Calculated properties

According to the study of a defect (r²SCAN, against HSE06's band edges), an interstitial H atom in inverse spinel zinc orthostannate (space group Imma, no. 74) has a defect formation energy E$_{f}$ (E$_{F}$ at midgap, most favorable chemical potentials) of 0.03 eV.

According to the study of a defect (r²SCAN, against HSE06's band edges), a Si-on-P antisite in AsBePSi (space group Cc, no. 9) has a defect formation energy E$_{f}$ (E$_{F}$ at midgap, most favorable chemical potentials) of 1.15 eV.

According to the study of a defect (r²SCAN, against HSE06's band edges), an interstitial Zn atom in CdHgSSe (space group R3m, no. 160) has a defect formation energy E$_{f}$ (E$_{F}$ at midgap, most favorable chemical potentials) of 0.56 eV and an interstitial E$_{f}$ at E$_{F}$ = E$_{g}$/2 (elemental chemical potential) of -0.79 eV.

At the the study of a defect (r²SCAN+rVV10, against HSE06's band edges) level, interstitial H in BiSb7Te12 (space group C2/m) shows a defect formation energy E$_{f}$ (E$_{F}$ at midgap, most favorable chemical potentials) of 1.71 eV.

At the the study of a defect (r²SCAN, against HSE06's band edges) level, interstitial C in Cu2BeSnSe4 (space group I-4) shows a defect formation energy E$_{f}$ (E$_{F}$ at midgap, most favorable chemical potentials) of 4.21 eV and an interstitial E$_{f}$ at E$_{F}$ = E$_{g}$/2 (elemental chemical potential) of 4.21 eV.

According to the study of a defect (r²SCAN+rVV10, against HSE06's band edges), interstitial Cu in CdSnSb2 (space group I-42d) has a defect formation energy E$_{f}$ (E$_{F}$ at midgap, most favorable chemical potentials) of 1.00 eV and an interstitial E$_{f}$ at E$_{F}$ = E$_{g}$/2 (elemental chemical potential) of 1.00 eV.

According to the study of a defect (r²SCAN+rVV10, against HSE06's band edges), As on the Se site in Ag$_{2}$CdSSe$_{3}$Si (space group Cm, no. 8) has a defect formation energy E$_{f}$ (E$_{F}$ at midgap, most favorable chemical potentials) of 0.91 eV.

At the the study of a defect (r²SCAN+rVV10, against HSE06's band edges) level, an interstitial H atom in Al$_{2}$As$_{4}$Sr$_{3}$ (space group C2/c, no. 15) shows a defect formation energy E$_{f}$ (E$_{F}$ at midgap, most favorable chemical potentials) of 0.86 eV.

According to the study of a defect (r²SCAN, against HSE06's band edges), an interstitial F atom in AlGa$_{7}$O$_{12}$ (space group P-1, no. 2) has a defect formation energy E$_{f}$ (E$_{F}$ at midgap, most favorable chemical potentials) of 3.05 eV and an interstitial E$_{f}$ at E$_{F}$ = E$_{g}$/2 (elemental chemical potential) of 0.09 eV.

At the the study of a defect (r²SCAN, against HSE06's band edges) level, interstitial F in Al4SnO7 (space group Pmn21) shows a defect formation energy E$_{f}$ (E$_{F}$ at midgap, most favorable chemical potentials) of 1.07 eV and an interstitial E$_{f}$ at E$_{F}$ = E$_{g}$/2 (elemental chemical potential) of -2.73 eV.

At the the study of a defect (r²SCAN, against HSE06's band edges) level, Cd on the In site in GaIn$_{3}$P$_{4}$ (space group P-43m, no. 215) shows a defect formation energy E$_{f}$ (E$_{F}$ at midgap, most favorable chemical potentials) of 0.37 eV.

According to the study of a defect (r²SCAN, against HSE06's band edges, with one trapped carrier's self-interaction removed), Pb on the Bi site in Al$_{5}$Bi$_{3}$O$_{12}$ (space group Ia-3d, no. 230) has a defect formation energy E$_{f}$ (E$_{F}$ at midgap, most favorable chemical potentials) of -0.06 eV and a defect formation energy at mid-gap on the lowest-energy site under the most favorable growth conditions of -0.06 eV.

At the the study of a defect (r²SCAN, against HSE06's band edges) level, Mg on the Ga site in Ag$_{2}$Ga$_{2}$SSe$_{3}$ (space group C2, no. 5) shows a defect formation energy E$_{f}$ (E$_{F}$ at midgap, most favorable chemical potentials) of 0.45 eV.

According to the study of a defect (r²SCAN+rVV10, against HSE06's band edges), an interstitial F atom in As$_{3}$Ga$_{4}$Sb (space group P-43m, no. 215) has a defect formation energy E$_{f}$ (E$_{F}$ at midgap, most favorable chemical potentials) of 1.12 eV and an interstitial E$_{f}$ at E$_{F}$ = E$_{g}$/2 (elemental chemical potential) of -2.67 eV.

At the the study of a defect (r²SCAN, against HSE06's band edges) level, Li on the Zn site in CuGaTe$_{4}$Zn$_{2}$ (space group I-42m, no. 121) shows a defect formation energy E$_{f}$ (E$_{F}$ at midgap, most favorable chemical potentials) of -0.16 eV.

At the the study of a defect (r²SCAN, against HSE06's band edges, with one trapped carrier's self-interaction removed) level, Ta on the Mo site in AgMoO$_{6}$P (space group P2$_{1}$/c, no. 14) shows a defect formation energy E$_{f}$ (E$_{F}$ at midgap, most favorable chemical potentials) of 1.61 eV.

At the the study of a defect (r²SCAN+rVV10, against HSE06's band edges) level, a vacant S site in BiOS (space group I4/mmm, no. 139) shows a defect formation energy E$_{f}$ (E$_{F}$ at midgap, most favorable chemical potentials) of 0.28 eV.

At the the study of a defect (r²SCAN, against HSE06's band edges) level, an interstitial C atom in alpha-PbO2-type magnesium fluoride shows a defect formation energy E$_{f}$ (E$_{F}$ at midgap, most favorable chemical potentials) of 8.48 eV and an interstitial E$_{f}$ at E$_{F}$ = E$_{g}$/2 (elemental chemical potential) of 8.48 eV.

At the the study of a defect (r²SCAN, against HSE06's band edges) level, an interstitial P atom in O$_{3}$SnTa (space group C2, no. 5) shows a defect formation energy E$_{f}$ (E$_{F}$ at midgap, most favorable chemical potentials) of 0.82 eV and an interstitial E$_{f}$ at E$_{F}$ = E$_{g}$/2 (elemental chemical potential) of -0.58 eV.

At the the study of a defect (r²SCAN, against HSE06's band edges) level, an interstitial Li atom in Ruddlesden-Popper Ba$_{2}$O$_{4}$Zr (space group I4/mmm, no. 139) shows a defect formation energy E$_{f}$ (E$_{F}$ at midgap, most favorable chemical potentials) of -0.15 eV and an interstitial E$_{f}$ at E$_{F}$ = E$_{g}$/2 (elemental chemical potential) of -0.30 eV.

At the the study of a defect (r²SCAN+rVV10, against HSE06's band edges) level, an interstitial Li atom in Ag$_{2}$GeHgSTe$_{3}$ (space group Cm, no. 8) shows a defect formation energy E$_{f}$ (E$_{F}$ at midgap, most favorable chemical potentials) of 0.73 eV and an interstitial E$_{f}$ at E$_{F}$ = E$_{g}$/2 (elemental chemical potential) of -1.46 eV.

At the the study of a defect (r²SCAN, against HSE06's band edges) level, Li on the Zn site in As$_{4}$BeSn$_{2}$Zn (space group I-4, no. 82) shows a defect formation energy E$_{f}$ (E$_{F}$ at midgap, most favorable chemical potentials) of 0.23 eV and a defect formation energy at mid-gap on the lowest-energy site under the most favorable growth conditions of 0.23 eV.

At the the study of a defect (r²SCAN, against HSE06's band edges, with one trapped carrier's self-interaction removed) level, K on the Sr site in tetragonal strontium hafnate shows a defect formation energy E$_{f}$ (E$_{F}$ at midgap, most favorable chemical potentials) of -0.92 eV.

At the the study of a defect (r²SCAN, against HSE06's band edges) level, Cu on Cd's site in MgCdS2 (space group P-4m2) shows a defect formation energy E$_{f}$ (E$_{F}$ at midgap, most favorable chemical potentials) of 0.84 eV.